Compound, Space group, Theory, Calculated bandgap [eV], experimental value
spinel Sn3N4, Fd-3m, HSE06@PBE, 1.20, "band gap 1.55 eV (γ, spinel)"
N4Zr3, Fd-3m, GLLB-SC, 2.07, N4Zr3 (phase not stated): band gap 2.2 eV (approximate value)